Calculated properties

HfZr₃ (No. 194) / r²SCAN / shear modulus of elasticity 46.7 GPa / Young's modulus of elasticity 121 GPa / Poisson's ratio ν 0.30 / ρ_calc 8.08 g/cm^3 / incompressibility K 98.9 GPa / elastic anisotropy (universal index) 0.07
Rb₃K₃Te₄S₂ (No. 189) / r2SCAN+rVV10 / modulus of the potassium nuclear quadrupole coupling e²Qq/h 0.584 MHz / highest K NQR frequency 0.297 MHz / main component Vzz of the EFG tensor at Te 86.0 ×10²¹ V/m² / EFG asymmetry parameter η at the Te site 0.00 / main component Vzz of the EFG tensor at S 28.9 ×10²¹ V/m² / EFG asymmetry parameter η at the S site 0.00